Task: estimate the GGA-PBEsol result for HfTiV10 in C2/m.
Answer: calculated bandgap 0.00 eV

Task: estimate the GGA-PBEsol result for neutral V_Ni in Ni2 Pu1 Si2 in #139 (pure-element reservoirs, 40-atom supercell).
Answer: formation enthalpy 1.86 eV

Task: estimate the MACE-MPA-0 (machine-learned potential) result for the (1 1 0) Cu1 Ir1 O4 surface in #109 (8.8-Å-thick slab).
Answer: γ_surf 0.79 J m-2

Q: What does r²SCAN give for D019 MoIr3?
A: The density of states N(E) averaged over approximately E_F ± 0.4 eV is 0.624 states/eV per atom.

Task: estimate the r²SCAN result for the (0001) Pt1 Rh2 surface in #164 (19.9-Å-thick slab).
Answer: density of states N(E) averaged over approximately E_F ± 0.2 eV 1.614 states/eV per atom

Task: estimate the GGA-PBEsol result for the (11-20) C2 S1 Sb1 Zr4 surface in #187 (5.1-Å-thick slab).
Answer: γ_surf 2.15 J m-2

Q: What does r²SCAN give for Co_Nb in Nb1 S1 in #156 (1/18 substitution)?
A: The density of states N(E) averaged over approximately E_F ± 0.4 eV is 0.522 states/eV per atom.

Q: What does MACE-MPA-0 (machine-learned potential) give for Pd4 Pt1 Ta2 in #12 (remark: without LO-TO splitting)?
A: The highest-frequency Γ mode without LO–TO splitting is 187 cm⁻¹.

Q: What does PET-OMat-S (machine-learned potential) give for Bi1 Cu6 P1 S8 in #216?
A: The cell volume per atom is 19.2 Å^3/atom.

Q: What does PET-MAD-S 1.6 (machine-learned potential) give for Cd2 Cu4 Ge1 Se4 Si1 Te4 in #1?
A: The transverse wave speed c_T in a polycrystalline solid is 1.941 km s⁻¹ and the θ_D^el is 220.2 K.

Task: estimate the r²SCAN result for the (1 0 0) Ba1 Ga1 Pt1 surface in #129 (9.3-Å-thick slab).
Answer: nearest-neighbor distance averaged over all atoms 2.794 angstrom, z_max − z_min of the slab's atomic positions 7.229 angstrom and shortest interatomic distance 2.494 angstrom

Task: estimate the SG4 result for the (11-20) Mo1 N2 Zn1 surface in #186 (4.3-Å-thick slab) (remark: doubtful: it includes the strain energy of another functional's geometry).
Answer: γ_surf 2.17 J m-2

Q: What does rVV10 give for I6 V1 Zr1 in #162 (remark: not the ground state)?
A: The largest local magnetic moment (spin contribution) is 2.537 Bohr magnetons.

Q: What does GGA-PBEsol give for the (1 1 0) V4 W5 surface in #139 (13.0-Å-thick slab)?
A: The γ_surf is 3.25 J m-2.

Task: estimate the GGA-PBEsol result for neutral H_i in Mo5 W3 in #99 (32-atom cell, W-rich growth conditions).
Answer: formation enthalpy 0.53 eV

Task: estimate the r²SCAN result for Ga2 In1 Nb4 Pd8 Tl1 in #69.
Answer: density of states N(E) averaged over approximately E_F ± 0.4 eV 0.630 states/eV per atom and excess enthalpy over a mechanical mixture of Pmmm Nb2Pd4InGa and Pmmm Nb2Pd4TlGa 1.657 meV atom⁻¹

Task: estimate the WC result for the (1 1 0) Mn1 Ta2 W1 surface in #123 (4.4-Å-thick slab).
Answer: density of states N(E) averaged over approximately E_F ± 0.2 eV 1.368 states/eV per atom, spin polarization P close to the Fermi level -18.43 % and largest local magnetic moment (spin contribution) 1.453 Bohr magnetons

Task: estimate the r²SCAN result for neutral V_N (site 1 of 3) in Al1 As1 B3 N3 in #6 (32-atom simulation cell) (remark: doubtful: the result may have an error that comes from the set-up or the analysis).
Answer: average outward relaxation of the first-neighbor shell around the defect -0.150 angstrom

Task: estimate the GGA-PBEsol result for Fe1 Nb1 in #221.
Answer: density of states N(E) averaged over approximately E_F ± 0.4 eV 0.965 states/eV per atom, spin polarization P close to the Fermi level 49.71 % and largest local magnetic moment (spin contribution) 1.165 Bohr magnetons

Task: estimate the mBEEF result for the (001) surface of KLiCu2Cl4 in I222 (12.0 Å film) (remark: doubtful: it includes the strain energy of another functional's geometry).
Answer: γ_surf 0.13 J m-2

Task: estimate the GGA-PBEsol result for As1 Ba4 Bi2 H4 Mg4 Sb1 in #6.
Answer: E_form -0.72 eV atom⁻¹

Q: What does r²SCAN give for the (0 0 1) Ge1 Ru2 Si1 surface in #4 (9.5-Å-thick slab)?
A: The γ_surf is 2.31 J m-2.

Task: estimate the CAM-B3LYP result for Cl_O (site 3 of 3) in Ge2 Lu2 O7 in #12 (1/21 substitution).
Answer: calculated HOMO-LUMO energy gap ΔE_HL 4.724 eV, net spin magnetisation per cell 1 Bohr magnetons and largest local magnetic moment (spin contribution) 0.157 Bohr magnetons

Q: What does PET-MAD-S 1.6 (machine-learned potential) give for neutral V_S (next to 4 In) in Ga1 In5 S8 in #82 (pure-element reservoirs, 28-atom supercell)?
A: The formation enthalpy is 1.16 eV.

Task: estimate the HSE06 result for the (11-20) surface of RbAuTe in P63/mmc (7.0 Å film).
Answer: calculated direct band gap 2.213 eV

Q: What does r²SCAN give for Ba1 O12 Sn4 Sr1 Ti2 in #107 (remark: doubtful: the cell and its end members may not have kept one structure)?
A: The excess enthalpy over a mechanical mixture of P4mm BaTiSn2O6 and P4mm SrTiSn2O6 is 1.953 meV atom⁻¹.

Task: estimate the r²SCAN result for the (0 1 0) Pt1 Si1 Y2 surface in #38 (7.9-Å-thick slab).
Answer: work function φ 3.34 eV

Q: What does GGA-PBEsol give for the (1 0 0) B2 C2 Sr1 surface in #140 (10.8-Å-thick slab)?
A: The ionization potential is 4.66 eV.

Q: What does r²SCAN give for Co1 Hf5 In2 Zr1 in #38?
A: The density of states N(E) averaged over approximately E_F ± 0.4 eV is 0.931 states/eV per atom and the excess enthalpy over a mechanical mixture of P-62m Zr6CoIn2 and P-62m Hf6CoIn2 is 11.19 meV atom⁻¹.

Q: What does LDA give for the (0 1 0) K1 O1 Tl1 surface in #12 (7.2-Å-thick slab) (remark: doubtful: it includes the strain energy of another functional's geometry)?
A: The γ_surf is 0.35 J m-2.

Task: estimate the PET-OMat-S (machine-learned potential) result for Al1 Co6 Fe5 in #12.
Answer: cell volume per atom 11.6 Å^3/atom

Q: What does GGA-PBEsol give for SrAuSn in Cmcm?
A: The density of states N(E) averaged over approximately E_F ± 0.4 eV is 0.567 states/eV per atom.